Simulation summary

clean monoclinic HfO<sub>2</sub>(001) surface, etch step *HfF2 + HF(g) → *HfF2-F + H (on 1 O), where F is shared with Hf (HF splitting its H-F bond; once the site has reacted with 2 HF), 1.06 nm² cell by r²SCAN+rVV10 (remark: the product is barely a minimum; the surface is metastable, as it has a lower form) → zero-point correction to ΔE<sub>r</sub>, infinitely separated reactants to product 0.10 eV
a-Hf<sub>2</sub>Si<sub>2</sub>O<sub>5</sub>N<sub>2</sub>, reaction Hf-N + HCl → Hf-Cl + H-N of one molecule with one Hf-N bond, at one 2.06 Å bond picked for a low product, with the attacked Hf bonded to 5 O and 1 N, and the leaving N to 1 Si and 2 Hf at angles of 100° and 120° to the bond by r²SCAN+rVV10 (remark: a learned potential made the glass; other bonds change too; the molecule falls apart with no barrier; the attacked bond doesn't fully break; counted from a lower form of the glass) → zero-point energy correction to the reaction energy (relative to the free gas and the empty glass) 0.17 eV
slab of Ge(111) whose top-layer atoms are each capped with one H, etch step (*Ge)Ge(OH)3 + H2O(g) + NH3(g) → *GeH + Ge(OH)4(g) + NH3(g) (H2O breaking the last Ge-Ge back bond, with NH3 as the proton's relay; once the site has reacted with 2 H2O), 1.25 nm² cell by r²SCAN+rVV10 (remark: may include the relief of strain in an etched pit) → ΔE<sub>ZPE</sub> (separated reactants → separated products) -0.03 eV
amorphous Si4O5N2, reaction Si-N + HBr → Si-Br + H-N of one molecule with one Si-N bond, at one 1.73 Å bond picked as typical, with the attacked Si bonded to 2 O and 2 N, and the leaving N to 3 Si at angles of 107° and 129° to the bond by r²SCAN+rVV10 (remark: a learned potential made the glass; the attacked bond doesn't fully break) → zero-point energy correction to the reaction energy (relative to the free gas and the empty glass) 0.17 eV
Si(100)-(2×1), with one Cl on each dimer atom, etch step (*O)2(*SiCl)SiCl + Cl(g) → (*O)2SiCl2 + *SiCl• (Cl• breaking the Si-Si dimer bond; O inserted in two of its back bonds), 1.18 nm² cell by r²SCAN+rVV10 (remark: its electronic state is in doubt; without the halogen atom's spin-orbit coupling) → zero-point correction to ΔE<sub>r</sub>, infinitely separated reactants to product 0.04 eV
amorphous SiO<sub>2</sub> with one OH group per six Si atoms (Si<sub>36</sub>O<sub>75</sub>H<sub>6</sub> model), reaction Si-O + HBr → Si-Br + H-O of one molecule with one Si-O bond, at one 1.61 Å bond picked as typical, with the attacked Si bonded to 4 O, and the leaving O to 2 Si at an angle of 170° to the bond by r²SCAN+rVV10 (remark: the glass is a bond-switching model; the attacked bond doesn't fully break) → zero-point energy correction to the reaction energy (relative to the free gas and the empty glass) 0.15 eV
unpassivated Al(111) surface, reaction Pt(MeCp)Me3 → Pt(MeCp)Me2* + Me* (dissociative adsorption), 1.10 nm² cell by r²SCAN+rVV10 (remark: other bonds change too) → change in the product's energy relative to the separated reactants on including ZPE -0.06 eV
hydroxylated hexagonal La2O3(0001), with 10.0 OH per nm², etch step *La + *OH + HCl(g) → *La-Cl + H2O(g) (HCl turning OH into H2O), 1.20 nm² cell by r²SCAN+rVV10 (remark: the surface has many forms, and lower ones may exist; the surface is metastable, as it has a lower form) → ΔE<sub>ZPE</sub> (separated reactants → separated products) 0.08 eV
otherwise hydrogen-covered, 2×1-reconstructed (001) surface of silicon, reaction Br* + H* → HBr(g) (recombinative desorption) at facing atoms of two dimer rows (Si-Br and Ge-H), 2.36 nm² cell by r²SCAN+rVV10 → ZPVE correction to the reaction energy to the separated products -0.07 eV
fluorinated wurtzite ZnO(10-10), with 11.9 F per nm², ligand transfer F* + Al(NMe2)3 → NMe2* + AlF(NMe2)2, which hands NMe2 to a top Zn atom (originally bonded to 4 F and 1 O), 1.34 nm² cell by r²SCAN+rVV10 (remark: the surface is metastable, as it has a lower form) → ZPVE correction to ΔE<sub>rxn</sub> (separated products relative to separated reactants) -0.01 eV
diamond(001) (2×1), H-covered apart from the site, reaction Br* + H* → HBr(g) (recombinative desorption) at the two atoms of one dimer (C-Br and C-H), 1.01 nm² cell by r²SCAN+rVV10 (remark: the surface rearranged as it relaxed) → ZPE(separated products) − ZPE(initial state) -0.19 eV
bare Ir(111), reaction F* + SiMe3* → SiMe3F (ligand's removal by a reducing agent's fragment; following SiMe3F → SiMe3* + F*; the grafted Si is bonded to one Ir of the surface), 1.02 nm² cell by r²SCAN+rVV10 (remark: other bonds change too) → ZPE(separated products) − ZPE(initial state) 0.02 eV